Simulation summary

Crystal, Symmetry, System, Method, Remark, Result
Pt2GeSi, Pmn21, "(100) surface, 3.6 Å film", PBEsol, doubtful, vacuum work function 4.94 eV
In4Sb2AsP, P-42m, -, PET-OMat-S+D3(BJ) (machine-learned potential), -, longitudinal acoustic velocity (polycrystalline average) 3.816 km s⁻¹; S-wave velocity of the polycrystalline material 2.022 km s⁻¹; elastic-constant Debye temperature TD 214.4 K
ScCu3In2O6, P-3m1, "Zn substituting for Cu (site 2 of 2), 1 in 9", PBE, -, theoretical electronic gap between occupied and empty levels 0.000 eV
orthorhombic SnSi3O8, Immm, "Ga-on-Si substitution (6-fold site), 8.33% Ga", PBE, -, unit-cell edge length a 5.717 angstrom; b-axis length 6.167 angstrom; lattice parameter c 6.364 angstrom; average bond length at the dopant site (6 nearest neighbors) 1.976 angstrom; relative change in volume per atom 1.982 %
monoclinic MgMnS2, Cm, "(010) surface, 7.3 Å film", HSE06, not the ground state, magnetization M 1.25 μB/atom
tetragonal lanthanum copper oxyselenide (LaCuOSe), P4/nmm, "(100) surface, 4.0 Å film", PBEsol, -, E_surf 0.74 J/m²
orthorhombic perovskite SZO, Pnma, "(001) surface, 8.7 Å film", PBE, -, theoretical smallest valence-to-conduction band gap at the same k-point 3.531 eV
tetragonal TiTaRu2, P4/mmm, "neutral Ru-on-Ta antisite defect, 32-atom cell, from the pure elements", PBEsol, -, defect formation energy 0.31 eV
ScInN2, P4/mmm, -, r2SCAN, -, modulus of rigidity (Hill average) 126.5 GPa; isotropic Young's modulus in the Voigt–Reuss–Hill (VRH) scheme 313.1 GPa; energy relative to the composition-weighted average of InN and ScN in their Fm-3m forms 60.60 meV atom⁻¹; Poisson's ratio from the Hill-averaged bulk and shear moduli 0.237; longitudinal acoustic velocity (polycrystalline average) 7.557 km s⁻¹; S-wave velocity of the polycrystalline material 4.435 km s⁻¹
SiS2-type beryllium bromide, -, "neutral F interstitial, 30-atom cell", PBE+D3, -, net spin magnetic moment per cell 1 μB; largest atomic spin magnetic moment 0.175 μB
orthorhombic In2GaNAs2, Imm2, "(100) surface, 5.9 Å film", WC, -, theoretical smallest valence-to-conduction band gap at the same k-point 0.850 eV
FeC2N2Te2, C2/m, "sheet, 1 layer", GLLB-SC, doubtful, electron effective mass 0.76 m_0